Simulation summary

Crystal	Symmetry	Case	Functional	Remark	Ionization energy [eV]
(010) orthorhombic GaO2Tl surface	Ima2	12.0 Å film	DFT (LDA)	-	5.2
ClCs2HO	-	film, in (010) orientation,, about 9 Å thick (on the ordered crystal's own axes), with Rb for the outermost Cs	DFT (LDA)	-	4.8
ErSeO3Cl	Pnma	(010) surface, 3.5 Å film	hybrid DFT (HSE06)	-	8.0
(11-20) hexagonal CuKSe surface	P63/mmc	8.2 Å film	hybrid DFT (HSE06)	-	4.5
(100) monoclinic S3SnSr2 surface	C2/c	12.6 Å film	DFT (r2SCAN)	-	3.0
(110) cubic F2Ra surface	Fm-3m	4.5 Å film	DFT (r2SCAN)	-	6.9
B2Ba2CdO6	-	film, in (100) orientation,, about 8 Å thick	EV93	-	3.7
(10-10) trigonal Cd6S2Se3Te surface	P31m	19.3 Å film	DFT (LDA)	-	5.9
Na6AsBi	P-6m2	(11-20) surface, 13.1 Å film	hybrid DFT (HSE06)	-	3.7
(110) wolframite-type O4ScTa surface	-	11.0 Å film	vdW-DF-cx	-	6.6
(100) orthorhombic AlGaSb2 surface	Pca21	15.0 Å film	hybrid DFT (HSE06)	-	4.8
(100) monoclinic AuMnO3 surface	P21/m	4.4 Å film	DFT-PBEsol	not the ground state	6.1